Simulation summary

| compound | symmetry | system | theory | lowest E_f(Mg_Mo + Mo_Mg) [eV] |
|---|---|---|---|---|
| MgMn2Mo3O12 | P2/c | elements: Mg and Mo | r²SCAN+U | 3.96 |